First-principles data

| Crystal | System | Method | Remark | Result |
|---|---|---|---|---|
| volume diffusion of sulfur in rhodium | - | GGA-PBEsol | the same calculation in r2SCAN missed its lab check | excess energy of S on a substitutional site over the most favorable S configuration there 0.00 eV; E(S_Rh + V_Rh pair) − E(most stable S state there) 1.40 eV; relative energy of the S interstitial or interstitialcy, referenced to the most stable S state there 1.03 eV |
| S transport along the coincidence interface of Cu(111) with TaN(0001) of WC type, N-terminated | 4:3 coincidence cell, rotation angle 30°, TaN strained by -0.6% and -0.6% | RPBE | the same calculation in r2SCAN missed its lab check; an idealized interface | excess energy of S on a substitutional site over the most favorable S configuration there 0.11 eV; E(S_Cu + V_Cu pair) − E(most stable S state there) 0.00 eV |
| S diffusion along the Σ27 (115)[1-10] symmetric tilt grain boundary in fcc Cu | - | RPBE | the same calculation in r2SCAN missed its lab check | excess energy of S on a substitutional site over the most favorable S configuration there 0.00 eV; E(S_Cu + V_Cu pair) − E(most stable S state there) 0.36 eV; relative energy of the S interstitial or interstitialcy, referenced to the most stable S state there 0.32 eV |